Calculated properties

| Compound | System | Functional | Remark | Result |
|---|---|---|---|---|
| bilayer of MoSiGeN4 (N-Si-N-Mo-N-Ge-N from the bottom) in AbBcBbA CbBaBbC stacking | bottom-up stacking notation, uppercase anions | HSE06-D3(BJ) on r2SCAN+rVV10 geometries | not checked against measurements; sensitive to the layer spacing, which this method didn't relax | energy relative to AbBcBbA BaAcAaB stacking 58.80 meV per unit cell |
| antiparallel bilayer of WGe2N4 in AbBcBbA CbBaBbC stacking | bottom-up stacking notation, uppercase anions | optB86b-vdW | not checked against measurements | energy relative to AbBcBbA BaAcAaB stacking 40.61 meV per unit cell; interlayer spacing between the facing atomic planes 2.985 Å; interlayer shear mode of rigid layers 8.8 cm-1; interlayer breathing mode of rigid layers 22.4 cm-1 |